First-principles data

[r²SCAN] rhombohedral PdIr2CoLa6 (R3, rhombohedral): ρλ along the worst axis = 32.3 ×10⁻¹⁶ Ω m²
[r2SCAN+rVV10] tetragonal Ni5GeSe2 (I4/mmm, tetragonal): L* value = 83, CIELAB a* = -1, b* = 5, C*_ab = 5
[r²SCAN] tetragonal BePt4Co (P4/mmm, tetragonal): mean net atomic charge of Co from Bader analysis = 0.66 e, mean net atomic charge of Pt from Bader analysis = -0.58 e, mean net atomic charge of Be from Bader analysis = 1.65 e
[r²SCAN] rhombohedral ScGdO3 (R-3, rhombohedral): shear modulus μ = 66.0 GPa, elastic modulus = 174 GPa, Poisson coefficient = 0.32, theoretical density = 6.22 g/cm³, bulk modulus (K) = 156 GPa, A^U = 0.40 [experimental value: ScGdO3 (perovskite, Pnma): density = 6.638 g/cm³ (from unit-cell volume)]
[r²SCAN] tetragonal Ga2Mg2Ba (I4/mmm, tetragonal) (remark: metallic, and in good metals electrons carry most of the heat): B/G ratio = 1.31, longitudinal speed of sound = 4.46 km/s, speed of sound (transverse waves) = 2.75 km/s, v_m = 3.03 km/s, Debye temp. = 306 K, minimum lattice contribution to the thermal conductivity = 0.64 W m⁻¹ K⁻¹
[r²SCAN] tetragonal MnCuOSe (P4/nmm, tetragonal): main component V_zz of the EFG tensor at Cu = -6.51 ×10²¹ V/m², Cu-site field-gradient asymmetry parameter = 0.03, abs(C_Q) for Cu = 34.6 MHz, highest nuclear quadrupole resonance frequency of copper = 17.3 MHz, main component V_zz of the EFG tensor at Mn = 1.41 ×10²¹ V/m², Mn-site field-gradient asymmetry parameter = 0.26
[r²SCAN] rhombohedral GaNi3Ti4 (R-3m, rhombohedral): main component V_zz of the EFG tensor at Ga = -1.61 ×10²¹ V/m², Ga-site field-gradient asymmetry parameter = 0.00, abs(C_Q) for Ga = 6.65 MHz, highest nuclear quadrupole resonance frequency of gallium = 3.33 MHz
[r2SCAN+rVV10] rhombohedral Bi2Pb3Po2S4 (R-3m, rhombohedral): Pb 6s PDOS per atom integrated over occupied states = 1.9, mean energy of the filled lead 6s states measured from the valence band edge = -7.37 eV, Pb 6p PDOS per atom integrated over occupied states = 1.5, Bi 6s PDOS per atom integrated over occupied states = 2.0, mean energy of the filled bismuth 6s states measured from the valence band edge = -10.55 eV, Bi 6p PDOS per atom integrated over occupied states = 2.5
[r2SCAN+rVV10] monoclinic Sb2AsSe (Cm, monoclinic): Sb 5s PDOS per atom integrated over occupied states = 1.8, centre of gravity of the occupied Sb 5s states with respect to the Fermi energy = -9.15 eV, Sb 5p PDOS per atom integrated over occupied states = 2.8, centre of gravity of the occupied Sb 5p states with respect to the Fermi energy = -3.80 eV, As 4s PDOS per atom integrated over occupied states = 1.8, centre of gravity of the occupied As 4s states with respect to the Fermi energy = -11.00 eV
[r2SCAN+rVV10] cubic Bi2AgS4 (Fd-3m, cubic): average volume per atom = 25.5 Å3/atom
[r2SCAN + SOC] monoclinic C6H4BrNO (P21/c, monoclinic): spin-splitting energy ΔE (VB) = 0.00 meV, valence-band spin-splitting constant = 0.00 eV Å, spin-orbit-induced spin splitting in the conduction band = 0.00 meV, SOC-induced spin-splitting parameter α (conduction band) = 0.00 eV Å
[r²SCAN] tetragonal ordered YIn0.75Ga0.25 (P4/mmm, tetragonal): L* value = 82, CIELAB a* = 0.00, b* = -2, C*_ab = 2
[r2SCAN+rVV10] orthorhombic AgRbCs2Br5 (Cmc21, orthorhombic): NN Ag–Br separation = 2.57 Å, NN Rb–Br separation = 3.46 Å, NN Cs–Br separation = 3.51 Å
[r2SCAN+rVV10] monoclinic TlNa3K2Br6 (C2/m, monoclinic): conduction-band effective mass = 0.92 m₀
[r²SCAN] SrPtIrO6 (P312): abs(C_Q) for O = 5.07 MHz, highest nuclear quadrupole resonance frequency of oxygen = 1.36 MHz
[r²SCAN] monoclinic PtTl2K2O6 (C2/m, monoclinic): computed minimum direct band gap with spin-orbit coupling = 1.72 eV
[r²SCAN] tetragonal CeB4 (P4/mbm, tetragonal): Ce 5d contribution to N(E_F) in states per eV per Ce atom = 0.28, Ce 4f contribution to N(E_F) in states per eV per Ce atom = 2.09, B 2p contribution to N(E_F) in states per eV per B atom = 0.097
[r²SCAN] monoclinic Ga3YSi (C2/m, monoclinic): shear modulus μ = 38.7 GPa, elastic modulus = 98.3 GPa, Poisson coefficient = 0.27, theoretical density = 5.58 g/cm³, bulk modulus (K) = 69.9 GPa, A^U = 0.70
[r²SCAN] tetragonal AgRhSc2 (P4/mmm, tetragonal): density of states at the Fermi level = 0.69 per eV per atom
[r²SCAN] V4MnFe3 (P4/mmm): V 3d contribution to N(E_F) in states per eV per V atom = 0.56, Mn 3d contribution to N(E_F) in states per eV per Mn atom = 0.28, Fe 3d contribution to N(E_F) in states per eV per Fe atom = 0.34
[r2SCAN+U] orthorhombic ScMn2O4 (Imma, orthorhombic): NN Mn–O separation = 1.98 Å, NN Sc–O separation = 2.07 Å
[r²SCAN] orthorhombic IrWTa14 (Cmmm, orthorhombic): average volume per atom = 17.5 Å3/atom
[r2SCAN+U+rVV10] triclinic NiHCl4 (P-1, triclinic): average volume per atom = 21.5 Å3/atom
[r²SCAN] barite-type CaSO4: computed hydrostatic deformation potential of the lowest direct gap (dE/d ln V) = -6.21 eV, bulk modulus (K) = 51.0 GPa [experimental value: CaSO4 (anhydrite, Cmcm): bulk modulus = 54 GPa]